Task: estimate the RPBE + dilute-defect thermodynamics result for Al2Ti in Cmmm (0.2 at.% excess Ti, with the a axis shorter than b) (remark: the same calculation in r2SCAN missed its lab check on diffusion in compounds; a lower path may exist; may not be converged with the cell's size).
Answer: c-axis effective activation energy for diffusion mediated by Ti interstitials at 300 °C, E_f + E_m 4.46 eV

Q: What does RPBE + dilute-defect thermodynamics give for Al₃Ti in I4/mmm (off-stoichiometric, +0.2 at.% Al, Strukturbericht D0_22) (remark: the same calculation in r2SCAN missed its lab check on diffusion in compounds)?
A: The basal-plane apparent activation energy for diffusion by the Ti interstitial mechanism at 300 °C, formation plus migration is 5.89 eV.